Simulation summary

Ba8Au2Sb (Cm) was studied in r²SCAN, where its electrons per atom (filled shells, Sb 5p) equals 5.0 and its band centre from the Fermi level (filled shells, Sb 5p) equals -2.14 eV.

Within r²SCAN, TiPd2Zn (I4/mmm) is found to have an electrons per atom (filled shells, Ti 3d) of 2.9, a band centre from the Fermi level (filled shells, Ti 3d) of -2.51 eV, an electrons per atom (filled shells, Pd 4d) of 9.3, a band centre from the Fermi level (filled shells, Pd 4d) of -4.11 eV, an electrons per atom (filled shells, Zn 3d) of 10 and a band centre from the Fermi level (filled shells, Zn 3d) of -7.79 eV.

Within r²SCAN, Ca6Au5In (Cmmm) is found to have an electrons per atom (filled shells, Au 5d) of 9.8, a band centre from the Fermi level (filled shells, Au 5d) of -4.59 eV, an electrons per atom (filled shells, In 5s) of 1.6, a band centre from the Fermi level (filled shells, In 5s) of -5.33 eV, an electrons per atom (filled shells, In 5p) of 3.3 and a band centre from the Fermi level (filled shells, In 5p) of -1.46 eV.

La3Cu2Si3 (Cmcm) was studied in r²SCAN, where its electrons per atom (filled shells, Si 3p) equals 3.1 and its band centre from the Fermi level (filled shells, Si 3p) equals -2.38 eV.

Pd6Au2In (C2/m) was studied in r²SCAN, where its electrons per atom (filled shells, In 5p) equals 2.0 and its band centre from the Fermi level (filled shells, In 5p) equals -3.92 eV.

Within r²SCAN+rVV10, SrCe2PuAs4 (P2/m) is found to have an electrons per atom (filled shells, As 4s) of 1.5, a band centre from the Fermi level (filled shells, As 4s) of -9.89 eV, an electrons per atom (filled shells, As 4p) of 3.9 and a band centre from the Fermi level (filled shells, As 4p) of -1.86 eV.

Within r²SCAN, Sc4CoRu2In (R-3m) is found to have an electrons per atom (filled shells, In 5s) of 1.2, a band centre from the Fermi level (filled shells, In 5s) of -6.29 eV, an electrons per atom (filled shells, In 5p) of 2.6 and a band centre from the Fermi level (filled shells, In 5p) of -2.33 eV.

K3CeAc2Se6 (C2/m) was studied in r²SCAN+rVV10, where its electrons per atom (filled shells, K 3p) equals 6.0, its band centre from the valence band top (filled shells, K 3p) equals -14.20 eV, its electrons per atom (filled shells, Ce 5d) equals 1.7, its electrons per atom (filled shells, Ce 4f) equals 1.2, its band centre from the valence band top (filled shells, Ce 4f) equals -0.21 eV and its electrons per atom (filled shells, Ac 6d) equals 1.8.

Zn2AlAsO6 (C2/c) was studied in r²SCAN, where its electrons per atom (filled shells, Zn 3d) equals 9.9, its band centre from the valence band top (filled shells, Zn 3d) equals -4.10 eV, its electrons per atom (filled shells, Al 3p) equals 0.6, its band centre from the valence band top (filled shells, Al 3p) equals -4.16 eV, its electrons per atom (filled shells, As 4s) equals 0.7 and its band centre from the valence band top (filled shells, As 4s) equals -9.52 eV.

La2InSbO7 (Imma) was studied in r²SCAN, where its electrons per atom (filled shells, O 2p) equals 4.9 and its band centre from the valence band top (filled shells, O 2p) equals -2.15 eV.

NaCdAuTe2 (Pccm) was studied in r²SCAN+rVV10, where its electrons per atom (filled shells, Cd 4d) equals 10, its band centre from the valence band top (filled shells, Cd 4d) equals -8.11 eV, its electrons per atom (filled shells, Au 5d) equals 9.8, its band centre from the valence band top (filled shells, Au 5d) equals -3.13 eV, its electrons per atom (filled shells, Te 5s) equals 1.9 and its band centre from the valence band top (filled shells, Te 5s) equals -10.59 eV.

Within r²SCAN, Co5ZnAl2B2 (P4/mbm) is found to have an electrons per atom (filled shells, Co 3d) of 8.0, a band centre from the Fermi level (filled shells, Co 3d) of -1.99 eV, an electrons per atom (filled shells, Zn 3d) of 9.9, a band centre from the Fermi level (filled shells, Zn 3d) of -7.41 eV, an electrons per atom (filled shells, Al 3p) of 2.3 and a band centre from the Fermi level (filled shells, Al 3p) of -4.69 eV.